1. rhombohedral Li2Cd2O3 [R-3m]: HSE06 hybrid DFT computed least direct gap 2.45 eV
2. AuSi [Imma], (101) surface: r2SCAN meta-GGA surface energy 0.13 J/m2
3. aluminate sodalite Sr4Al6O12Se: r2SCAN meta-GGA static dielectric constant 9.1
4. monoclinic SrMo2O4(AsO4)2 [P2_1/c], (010) slab: the study of adsorption in HSE06+D4 (starting from r²SCAN's structures) adsorption energy of OH by HSE06+D4 1.97 eV
5. cubic KBaBiWO6 [F-43m]: HSE06 hybrid DFT computed least direct gap 3.03 eV, computed band gap with spin-orbit coupling 2.52 eV
6. cubic Cs2Pb2Te3 [I2_13], (321) slab: r²SCAN+rVV10 (remark: may be polar) surface energy 0.25 J/m2
7. monoclinic BaSrSiS4 [P2_1/m]: PBEsol, at the ground state's structure estimated depth of Ce³⁺'s 5d level below the conduction band 0.79 eV
8. orthorhombic CaGaP [Pnma]: r²SCAN+rVV10 density 3.63 g/cm³, energy above competing phases 12 meV/atom, cohesive energy 3.88 eV/atom, states at Fermi level 0.05 per eV per atom
9. tetragonal SmZn2Al2 [I4/mmm]: r2SCAN meta-GGA bulk modulus 88 GPa
10. Sc4Te5 [C2/m], (101) surface: r2SCAN meta-GGA work function 3.87 eV
11. SrTb2Se4 [Pnma], (100) surface: r2SCAN meta-GGA (remark: 4f levels left out) ionization energy 5.07 eV
12. rock-salt magnesium sulfide, chlorine on the sulfur site: a hydrogen-like model (on r²SCAN+rVV10's band mass) (remark: a hydrogen-like estimate) defect's deepest level by HSE06, from the nearer band edge 0.02 eV, dopant donor level below the conduction-band bottom, by HSE06 0.02 eV